1. the reaction Ru(C2H5)Cp(CO)2* → Ru(CH3CH)Cp(CO)2* + H* on Ru(0001): r2SCAN+rVV10//rev-vdW-DF2 (remark: this method puts whole depositions too far uphill) ΔrE for separately adsorbed species -0.84 eV
2. reaction Mo(PhEt)* → Mo(cyclo[C(CHCH3)CHCHCHCHCH])* + H* on Mo(321), PhEt: ethylbenzene: optB88-vdW//rev-vdW-DF2 (remark: this method puts whole depositions too far uphill) ΔrE for separately adsorbed species -0.69 eV
3. amorphous SiO2 with 4.1 OH per nm², carrying the product of O-H* + Mo(PhEt)2 → O-Mo(PhEt)(PhEt·H)*, reaction Mo(PhEt)(PhEt·H)* + H2 → Mo(PhEt·H)(H2)* + PhEt (with the co-reactant's H-H bond parted), 1.45 nm² surface unit cell: ωB97M-V//r2SCAN+rVV10 (remark: not checked against measurements; a structure isn't fully relaxed; one patch of a glass that a learned potential made; the precursor's own reaction is doubtful; the slab has a lower form) reaction energy from the separated reactants to the separated products 2.35 eV
4. elementary step MoO2Br* + * → MoO2* + Br* on tetragonal MoSi2(112) with Si termination: optB88-vdW//rev-vdW-DF2 (remark: this method puts whole depositions too far uphill; the surface itself rearranges) ΔrE for separately adsorbed species -0.18 eV